Calculated properties

Task: estimate the r²SCAN on r²SCAN+rVV10 geometries result for a surface Al atom (bonded to 3 N, and to C of the adsorbate; 0.1 Å above the adsorbate-free surface's top heavy atom) beside reacted CF2 (split into CF (on Al and N) and F (on Al)) on AlN(10-10) (clean surface) (surface concentration Γ = 1.08 nm⁻²) (remark: other products may be lower).
Answer: Bader charge on Al in the ground state 2.36 e and Bader charge on Al in the core-hole state, including the charge of the hole 2.52 e

Task: estimate the binary-encounter-Bethe (BEB) theory on Hartree-Fock orbitals with an ωB97M-V threshold result for gaseous AlCl2 (name: aluminium dichloride) (remark: not checked against measurements).
Answer: total electron-impact ionization cross section at 10 eV 0.189 Å², total electron-impact ionization cross section at 12 eV 0.471 Å², total electron-impact ionization cross section at 15 eV 1.55 Å², total electron-impact ionization cross section at 20 eV 3.98 Å², total electron-impact ionization cross section at 30 eV 6.89 Å² and total electron-impact ionization cross section at 50 eV 8.95 Å²

Q: What does HSE06 ΔSCF on r²SCAN geometries give for an In atom (with a share of the trapped electrons; neighbours O at 2.17, 2.22, 2.28 and 2.42 Å; nearest metal Zn at 2.64 Å; 1.41 Å from the defect) at an O vacancy (charge 0; the missing O was bonded to 2 In and 2 Zn; nearest metals In at 1.4 Å, Zn at 2.0 Å, Zn at 2.0 Å, Zn at 3.3 Å and Ga at 3.3 Å) in melt-quenched amorphous InGaZnO4 (quench rate 270 K/ps) (remark: not checked against measurements; a learned potential made the glass; the structure isn't a minimum in HSE06; includes a lasting rearrangement of the glass)?
A: The In 3d BE shift vs. mean In BE of the defect-free film is -0.30 eV.

Task: estimate the rev-vdW-DF2 result for the reaction MoH2(cyclo[CCHCHCHCH])(Cp)* → MoH2(Cp)* + cyclo[CCHCHCHCH]* on Si-terminated tetragonal MoSi2(112) (remark: this method puts whole depositions too far uphill).
Answer: ΔEr (each adsorbed species calculated separately) -0.37 eV

Task: estimate the rev-vdW-DF2 result for *CH3CH2CH3 → *CH3CH2CH2 + *H on the Al/Co-terminated CoAl(110) facet.
Answer: dTS(C-H), breaking bond 1.57 Å, rigid-slab imaginary frequency at the first-order saddle point, given as a positive number 942 cm⁻¹, net Bader charge of the adsorbate at the transition state -0.26 e and ZPE correction to the forward barrier -0.13 eV

Q: What does r²SCAN+rVV10 give for monoclinic (P21/c) HfO2 (clamped to the polar phase's (111) plane at +1% biaxial strain, in its own lowest orientation) (remark: not checked against measurements)?
A: The energy referenced to the polar Pca21 film is 25.1 meV per formula unit.

Q: What does RPBE on r²SCAN geometries give for Cu migration by the vacancy mechanism in RuTi (space group Pm-3m) (on Ti's site, paired with a vacancy of Ti) (remark: not checked against measurements; an upper bound; activation energies built on it missed their lab check)?
A: The activation energy for migration in three dimensions is 2.47 eV and the peak energy of the highest impurity–vacancy exchange step, measured from the most strongly bound impurity–vacancy pair is 1.88 eV.

Q: What does r²SCAN+rVV10 give for a 5-atom Al cluster on Si(111), with one CH3 on each top Si atom (lowest flat-lying form) (remark: may include a change of the surface itself)?
A: The shortest Al-Al bond length in the cluster is 2.47 Å, the d_min to surface H is 3.12 Å, the cluster-projected net spin moment, Hirshfeld scheme is 0.8 μ_B and the metal–support adhesion energy of the whole cluster, with the free cluster held in its adsorbed shape (positive if bound) is 0.50 eV.

Q: What does HSE06-D3(BJ)//r²SCAN+rVV10 give for H2 adsorbed on a full inhibitor layer of bis(dimethylamino)dimethylsilane (bound by SiMe2(NMe2)2 + H* → SiC4H12N* + C2H7N; 2.0 per nm²) on β-Si3N4(0001) with 6.0 OH and 6.0 NH per nm² (1.50 nm² cell) (remark: r2SCAN+rVV10 missed its lab check on layers' densities and losses; the slab has a lower form)?
A: The adsorption energy of the intact molecule, negative when bound is -0.05 eV.

Q: What does r²SCAN+rVV10 give for a surface Mo atom (bonded to O and 10 Mo, and to O of the adsorbate; 1.1 Å below the adsorbate-free surface's top heavy atom) beside intact adsorbed H2O on p(2×1)-O/Mo(110) (0.5 ML, threefold hollow) (surface concentration Γ = 0.89 nm⁻²)?
A: The Mo-O bond distance is 2.11 Å, the shortest Mo–Mo bond length is 2.60 Å, the longest Mo–Mo bond is 3.23 Å and the r(Mo_surf–O_ads) is 2.32 Å.

Task: estimate the transition-state theory on HSE06-D3(BJ)//r²SCAN+rVV10 with a CCSD(T) cluster correction result for the reaction O-H* + SiH3(NMe2) → O-SiH3* + HNMe2 (first ligand exchange) on hydroxylated α-cristobalite SiO2(101) (single silanols, 4.9 OH/nm²) (1.63 nm² supercell) (remark: r2SCAN+rVV10 missed its lab check on barriers).
Answer: log10(r/s⁻¹) per free site from the gas at 1 Torr and 100 °C 3.5, log10(r/s⁻¹) per free site from the gas at 1 Torr and 200 °C 2.7, log10(r/s⁻¹) per free site from the gas at 1 Torr and 300 °C 2.3, log10(r/s⁻¹) per free site from the gas at 1 Torr and 400 °C 1.9, common logarithm of the rate coefficient in s⁻¹ for reaction from the adsorbed state at T = 100 °C 5.9 and common logarithm of the rate coefficient in s⁻¹ for reaction from the adsorbed state at T = 200 °C 7.0

Q: What does ωB97M-V//ωB97X-D3(BJ) give for gaseous BF(NH2)2 (name: diaminofluoroborane)?
A: The energy change of the cation on relaxation from the neutral geometry is -0.10 eV.

Task: estimate the r²SCAN result for W self-diffusion along the Σ13 (431)[-111] symmetric tilt grain boundary in bcc W (remark: this method missed its lab check).
Answer: total activation energy for diffusion along [-111] 3.31 eV, total activation energy for diffusion along [2-57] 3.31 eV and activation energy in the easiest direction minus the bulk value -2.18 eV

Q: What does r²SCAN with spin–orbit coupling give for orthorhombic Pd2Y3Si3 (space group Cmcm) (crystal structure from r²SCAN, cell edges a, b, c in order of increasing length)?
A: The ballistic conductance per unit area across the (111) plane is 0.261 ×10¹⁵ S/m².

Task: estimate the r²SCAN ΔSCF on HSE06 geometries result for an O atom (bonded to 2 Si at 1.62 to 1.63 Å with an angle of 129°; 3.4 Å from the defect's centre; 2.0 Å into the amorphous SiO2 from the interface) at a Si dangling bond (backed by three Si) with added F (charge 0; 0.6 Å into the Si from the interface) in a stack of N-incorporated SiO2 on Si(001) (remark: atoms' shifts narrowly missed their lab check; one small model of the interface).
Answer: EB(O 1s, with defect) − EB(O 1s, same atom without defect) -0.09 eV

Q: What does harmonic transition-state theory on RPBE//rev-vdW-DF2 give for the reaction Ru(EtCp)2* → Ru(cyclo[C(CHCH3)CHCHCHCH])(EtCp)* + H* on Ru(10-11)?
A: The log10(k_rev/s⁻¹) at 300 °C, per site at unit coverages is -6.1 and the common logarithm of the reaction probability per molecule striking the surface from the gas at 300 °C is -14.2.